Task: estimate the r2SCAN result for YNi3Si2 in P6/mmm.
Answer: calculated energy band gap 0.00 eV

In the lab, BaCrO4 (Pnma) shows a refractive index of 1.96 (hashemite, at 589 nm, orthorhombic).
Q: What does r2SCAN, on the structure from r2SCAN, of the electrons alone, at long wavelengths give for hashemite (barium chromate)?
A: The r2SCAN refractive index is 1.856 and the Δn (r2SCAN) is 0.007.

Q: What does r2SCAN give for Ba2Zn2ClF7 in P21/m?
A: The calculated density is 5.02 g cm⁻³, the decomposition energy (negative if stable) is 0 meV atom⁻¹ and the cohesive energy E_c is 4.47 eV/atom.

Q: What does G0W0 from r2SCAN (with r2SCAN's spin-orbit coupling added) give for calcium tellurate in Pbcn?
A: The calculated lowest direct energy gap at the G0W0 level including spin–orbit interaction is 5.41 eV and the calculated energy difference between the lowest direct and fundamental quasiparticle gaps (G₀W₀ including spin–orbit coupling) is 0.00 eV.

Task: estimate the Boltzmann equation in PET-MAD, on a structure that the potential relaxed and DFT didn't, with Cu's mass set to 54.7 result for kesterite CZTS (temperature: 300, mass of: Cu, mass: 54.7).
Answer: direction-averaged lattice thermal conductivity κ_lat at 300 K from the phonon BTE with a machine learning potential and one element's atomic mass altered 7.74 W m-1 K-1, largest principal value of the MLIP-BTE lattice thermal conductivity tensor at 300 K after mass substitution on one element 7.91 W m-1 K-1, phonon thermal conductivity κ_ph in the lowest-κ direction at 300 K, from the Boltzmann equation with an ML potential and a modified mass for one element 7.65 W m-1 K-1, MLIP-BTE phonon thermal conductivity anisotropy factor (highest/lowest direction) at 300 K with one element's atomic mass modified 1.03, average κ_L at 300 K without isotope scattering (MLIP, BTE, one element's mass altered) 7.81 W m-1 K-1 and mean relative phonon linewidth at 300 K (BTE, machine-learning potential, one element's mass changed) 3.20 %

Task: estimate the r2SCAN+rVV10 result for Rb2Zn3SiP4 in C222.
Answer: bulk modulus 40 GPa

Task: estimate the HSE06, on the structure from r2SCAN+rVV10, of the electrons alone, at long wavelengths result for spinel CuIn5S8.
Answer: HSE06-calculated refractive-index anisotropy Δn 0.000 and refractive index n (HSE06) 2.593

Q: What does the Bethe-Salpeter equation for an X-ray absorption spectrum (on r2SCAN's bands) give for Ca5(BO3)3F in Cm (remark: at one of O's 5 sites)?
A: The σ_abs at the first O K-edge XAS peak (BSE) is 1.90 Mb.

Task: estimate the Eliashberg theory (on r2SCAN's linear response, with PBEsol's spin-orbit correction) result for SrLa2Te3 in P-3m1.
Answer: γ (r2SCAN, with SOC correction if any) 8.82 mJ/(mol K²), anisotropic Eliashberg T_c (r2SCAN, with any spin-orbit correction) 0.0 K, electron-phonon coupling parameter λ_el-ph 0.33, T_c (isotropic Migdal–Eliashberg) 0.0 K, r2SCAN λ⟨ω²⟩ with spin-orbit correction where applied 38 meV² and α²F-weighted log-average phonon energy from r2SCAN, including any correction for SOC 9.3 meV

Q: What does r2SCAN give for the (10-12) face of K2Sr2Si2O7 in P-31m?
A: The surface energy per unit area is 0.91 J m⁻².

Task: estimate the HSE06 result for Ag2CdSiTe2Se2 in C2.
Answer: calculated minimum vertical gap between the valence and conduction bands 1.33 eV

Task: estimate the r2SCAN result for LaYMn4Si4 in P4/mmm.
Answer: maximum magnetic moment on an individual atom 3.39 μ_B, volume magnetization μ_0M 0.00 T, abs(P(E_F)) 0.00 % and FM stabilisation energy against the most favourable competing order -106 meV per magnetic atom

Task: estimate the Meep, on r2SCAN result for NbVP in Pnma.
Answer: wire grid polarizer contrast ratio at 193 nm 27.3 dB and wire grid polarizer transmission (193 nm) 29 %

Task: estimate the r2SCAN result for Sc2Ti3Ge4 in P21/c.
Answer: volume 17.3 Å3/atom

Task: estimate the r2SCAN+rVV10 result for Na3PO4 in Pmn21.
Answer: calculated energy band gap 4.57 eV

Task: estimate the HSE06 result for CuSbS in Pnma.
Answer: calculated minimum vertical gap between the valence and conduction bands 0.65 eV